PBE0-D3(BJ) gives the gas-phase reaction Sc(OH)3 → Sc(OH)2 + OH (remark: not checked against measurements) a bond dissociation enthalpy at 298 K of 509.6 kJ/mol and a reaction entropy at 298 K and 1 bar of 139 J/(mol K).
ωB97M-V//PBE0-D3(BJ) gives the gas-phase reaction Cr(PF3)6 → Cr(PF3)5 + PF3 (remark: this method missed its lab check) a bond dissociation enthalpy at 298 K of 188.4 kJ/mol, a Gibbs energy of reaction at 298 K and 1 bar of 120 kJ/mol, a Gibbs energy of reaction at 500 K and 1 bar of 73 kJ/mol and a Gibbs energy of reaction at 700 K and 1 bar of 26 kJ/mol.
CCSD(T)//PBE0-D3(BJ) predicts that the gas-phase reaction AsF → As + F has a bond dissociation enthalpy at 298 K of 391.5 kJ/mol.
PBE0-D3(BJ) predicts that the gas-phase reaction PCl5 → PCl4 + Cl has a bond dissociation enthalpy at 298 K of 226.0 kJ/mol and a reaction entropy at 298 K and 1 bar of 163 J/(mol K).